Ta2NbWCu2 [Cmmm] | DFT (PBEsol) (remark: without LO-TO splitting) | highest phonon wavenumber at q = 0 (without LO–TO splitting) 240 cm-1
Y2NBi [P4/nmm] | DFT (PBEsol) (remark: without LO-TO splitting) | highest phonon wavenumber at q = 0 (without LO–TO splitting) 503 cm-1